DFT results

Calculations on Ge incorporated on the Al sublattice in AlN (charge 0, spin 1/2, about Cs symmetry, nucleus: Ge with 4 N at 1.97 to 2.00 Å, part of the defect and with the most spin) with HSE06 hybrid DFT (remark: this charge is never the stable one) yield a nuclear quadrupole coupling constant CQ of ⁷³Ge of 17.5 MHz, an asymmetry parameter η of 0.58, a site spin magnetisation (Voronoi-cell integration) of 0.274 electrons, a Ns↑ − Ns↓ in the atom's PAW sphere of 0.154 electrons, an atomic p spin population ρp (PAW sphere) of 0.033 electrons and a d-orbital spin population in the atom's PAW sphere of 0.011 electrons.
Calculations on a W interstitial defect in monoclinic HfO2 (charge +3, spin 1/2, about C1 symmetry, nucleus: Hf with 7 O at 2.04 to 2.25 Å, 3.86 Å from the atom with the most spin) with PBEsol on HSE06 geometries yield a site spin magnetisation (Voronoi-cell integration) of 0.004 electrons.
With scalar-relativistic ωB97M-V, we obtain for the helium–selenium neutral-atom pair in isolation (lowest electronic state found, spin-unrestricted) (remark: unlike r2SCAN's) a number of spin-up minus spin-down electrons with the atoms 1.8 Å apart of 0.00.
With transition-state theory on optB88-vdW//r²SCAN+rVV10, we obtain for the reaction [C6H17N2Si]* + Ti(NMe2)4 → NMe2* + [C6H17N2Si]Ti(NMe2)3* (Ti(NMe2)4 = tetrakis(dimethylamido)titanium) at a full inhibitor layer of bis(dimethylamino)dimethylsilane (bound by SiMe2(NMe2)2 → SiC6H17N2* + ½ H2; 1.9 per nm²), less one molecule per cell, on bare (0001) face of ruthenium (1.57 nm² cell, gas at 10 Pa) (remark: not checked against measurements; from a constrained structure, not a true saddle; the final products' energy is unknown; with estimated vibrations) a log₁₀ of the net reaction rate per surface site (s⁻¹) at 150 °C, side reactions ignored of -22.8, a log₁₀ of the net reaction rate per surface site (s⁻¹) at 250 °C, side reactions ignored of -19.5 and a log₁₀ of the net reaction rate per surface site (s⁻¹) at 350 °C, side reactions ignored of -17.5.
With r2SCAN meta-GGA, we obtain for Ni2HfSb (#194) (r2SCAN structure) a (ρ₀λ)_a, constant mean free path of 12.0 ×10⁻¹⁶ Ω m², a product of bulk resistivity and electron mean free path for current along c, with constant mean free path of 32.2 ×10⁻¹⁶ Ω m² and a ρλ product (constant mean free path, from the direction-averaged conductivity) of 15.2 ×10⁻¹⁶ Ω m².
Calculations on an N atom (bonded to H, C and N, and to Rh of the surface) of intact adsorbed benzotriazole on adsorbate-free Rh (111) facet (coverage 1.01 per nm²) with r²SCAN on r²SCAN+rVV10 geometries yield an initial-state Bader charge of N (no core hole) of -0.85 e, a QTAIM charge of N in the presence of the core hole, including the hole's charge of -0.95 e and a ΔN_Bader of the adsorbate (core-hole state minus ground state, overestimates charge transfer) of 0.81.
Calculations on interstitial W in TiC (Fm-3m) with RPBE on r²SCAN geometries (remark: not checked against measurements; a lower, disordered structure isn't counted; it pushes an atom of Ti off its site) yield a W defect formation energy (reference: elemental bulk W) of 8.53 eV.
Calculations on a Cl atom (in Cl3Si; bonded to Si) of the adsorbed product of the step SiCl4 → SiCl3* + Cl* on adsorbate-free Mo (110) facet (coverage 0.89 per nm²) with r²SCAN ΔSCF on r²SCAN+rVV10 geometries (remark: not checked against measurements; the product may have lower forms; a charge-transfer final state, so the main line may lie higher) yield a Cl 2p3/2 binding energy shift relative to Cl bonded to Si in gas-phase SiCl4 (work function of the adsorbate-free surface added) of -2.78 eV and a final-state contribution to the Cl 2p3/2 core-level shift relative to Cl bonded to Si in gas-phase SiCl4, with the work function of the adsorbate-free surface added of -2.39 eV.
Calculations on an O atom (bonded to 1 In, 1 Ga and 1 Zn; to 1 In, 1 Ga and 2 Zn without the defect; 2.42 Å from the defect) at an O vacancy holding one H (charge +1; as H on metal; the missing O was bonded to 3 In and 1 Ga; nearest metals In at 2.2 Å, Ga at 2.3 Å, In at 2.3 Å, In at 2.7 Å and Ga at 3.6 Å) in a-InGaZnO4 with r2SCAN meta-GGA (remark: such values missed their lab check; a learned potential made the glass) yield a C_Q (e²qQ/h) of ¹⁷O of 5.33 MHz and an electric field gradient asymmetry parameter of 0.53.
Calculations on a Zn atom (bonded to 4 O; 2.79 Å from the defect) at interstitial H (charge -1; as H on metal; nearest metals Zn at 1.6 Å, Zn at 1.7 Å, Zn at 2.6 Å, Zn at 2.6 Å and Zn at 2.8 Å) in amorphous In-Zn oxide (In:Zn = 1:3) with LAK on r²SCAN geometries (remark: such values missed their lab check; a learned potential made the glass; usually not the lowest form at this charge; includes a lasting rearrangement of the glass) yield a ⁶⁷Zn quadrupole coupling C_Q (eQV_zz/h) of 19.6 MHz.
Calculations on the aqueous conversion of [Y(HO2)3(H2O)3] (roughly capped square antiprismatic, singlet, ligand bound by 3 O and 3 OH, protonated at coordinated O ×3) to [Y(HO2)3(H2O)2] (dodecahedral, singlet, ligand bound by 3 O and 3 OH, protonated at coordinated O ×3) (balanced by liquid water; ligand, in any protonation state: peroxide) with r²SCAN-D4/SMD//B3LYP-D4 with no outer waters (remark: not checked against measurements) yield a standard Gibbs energy difference (products − reactants) at 25 °C of 8.8 kJ mol⁻¹.
With ωB97M-V//PBE0-D3(BJ), we obtain for the gas-phase reaction [ScMe3]2 → 2 ScMe3 (remark: not checked against measurements; unsure, as CCSD(T) disagrees) a 298 K dissociation enthalpy of 209.3 kJ mol⁻¹, a Gibbs free energy of reaction at 298 K and 1 bar of 145 kJ mol⁻¹, a Gibbs free energy of reaction at 500 K and 1 bar of 101 kJ mol⁻¹ and a Gibbs free energy of reaction at 700 K and 1 bar of 59 kJ mol⁻¹.
Calculations on the reaction 5 Al3Sc(s) + Al(CH3CH(CH2)CH3)3(g) → 4 Al4C3(s) + 5 ScH2(s) + 17/2 H2(g) with RPBE//rev-vdW-DF2 (remark: this method missed its lab check, putting depositions too far uphill) yield a reaction energy (electronic) of 3.60 eV, a Gibbs free energy of reaction at 200 °C and 1 bar partial pressure of each gas of -2.31 eV, a Gibbs free energy of reaction at 300 °C and 1 bar partial pressure of each gas of -2.93 eV and a Gibbs free energy of reaction at 400 °C and 1 bar partial pressure of each gas of -3.59 eV.
Calculations on Si-terminated TaSi2(10-12) with one Si atom in the surface plane replaced by S (S relaxes off the site) with rev-vdW-DF2 (remark: this method missed its lab check on pure metals) yield a substitution energy of S for Si (S referenced to gas-phase H2S minus H2, Si to solid Si) of -0.93 eV and a seg. energy (ref. like site at depth 4.2 Å, negative favors this site) of -1.43 eV.
Calculations on ScRh3C (#221) (r2SCAN structure) with r2SCAN meta-GGA (remark: its Fermi surface is small, so slight doping could change this greatly) yield a ρλ at constant λ of 174 ×10⁻¹⁶ Ω m².
Calculations on Hf2Ag (#139) with RPBE + Boltzmann transport with electron-phonon scattering (remark: the same calculation in r2SCAN missed its lab check on Hall coefficients for a constant mean free path) yield a low-field ordinary Hall constant at 295 K for a field applied along the a direction (positive if hole-like) of 9.34 ×10⁻¹⁰ m³/C, an ordinary weak-field Hall coefficient at 295 K with the field along the c axis (negative for electron-like carriers) of 3.73 ×10⁻¹⁰ m³/C, an orientation-averaged normal Hall coefficient at 295 K (low field, negative for n-type conduction) of 7.47 ×10⁻¹⁰ m³/C and a phonon-limited μH at 295 K (from directional averages) of 37 cm² V⁻¹ s⁻¹.